First-principles data

With r²SCAN, we obtain for Ti2SSeTe2 in R3m a theoretical smallest direct gap of 0.801 eV.

With HISS, we obtain for La8Al2Sb2SeS3 in C2/m a mean atomic volume of 30.0 Å^3/atom.

With vdW-DF, we obtain for Li2HfBr6 in P-31m a mean atomic volume of 29.3 Å^3/atom.

Calculations on Gd2MoO2 in I4/mmm (uniaxial [001] strain of +2%) with GGA-PBEsol yield a magnetic moment per atom of 3.56 μ_B/atom.

With HSE, we obtain for MnCo3Pt2Ni2 in P-4m2 (under 16 GPa) a D(E) averaged from about 0.2 eV below to about 0.2 eV above E_F of 0.344 states/eV per atom, a spin polarisation of the electronic states near the Fermi level of -34.26 % and a maximum spin magnetic moment on a single atom of 3.982 μB.

Calculations on CaCoNiGe2 in P42/mmc with GGA-PBEsol (remark: without LO-TO splitting) yield a highest-frequency Γ mode without LO–TO splitting of 284 1/cm.

Calculations on Hf3PtS4Te4 in P2/m ((100) plane strained biaxially by +3%) with rev-vdW-DF2 yield a theoretical E_g of 0.00 eV.

With HSEsol+SOC, we obtain for 2H-TaS2 in P63/mmc (+1.2% uniaxial strain along [1-100]) a D(E) averaged from about 0.2 eV below to about 0.2 eV above E_F of 0.517 states/eV per atom.

With PBEsol+DMFT, we obtain for FeB in P-6m2 (-0.75% uniaxial strain along [1-100]) a long-time d-shell moment in the paramagnet (maximum over sites) of 0.177 μB, a maximum equal-time d-shell moment of 1.638 μB and a quasiparticle mass enhancement factor m*/m_b of 1.391.

With r2SCAN+D3(BJ), we obtain for AlH2Br in C2/m a theoretical E_g of 4.92 eV.

Calculations on C14H8Se2 in P21/c (in the C14H8S2 lattice) with DFT-LDA (remark: doubtful) yield a harmonic mean of the directional hole effective masses of 2.032 m₀.

Calculations on CrNi3 in Pmmn with DFT-LDA yield a magnetic moment per atom of 0.00 μ_B/atom.

With PET-OMat-S (machine-learned potential), we obtain for PbHgSi2P4 in I-4 (remark: doubtful: it relaxed to a cell whose proportions differ from the given one's by over 8%) a mean atomic volume of 23.1 Å^3/atom.

Calculations on NbMnNi2 in I4/mmm with OFR2 yield a magnetic moment per atom of 0.64 μ_B/atom.

With HSE06+D3, we obtain for arsenic triselenide in C2/m a theoretical smallest direct gap of 1.141 eV. Experimentally, As2Se3 (phase not stated) has a smallest direct gap of 2.2 eV (single crystal, optical absorption and photoconduction).

With GGA-PBEsol, we obtain for InNi4 in Immm (spins ferromagnetic) a mean atomic volume of 12.2 Å^3/atom.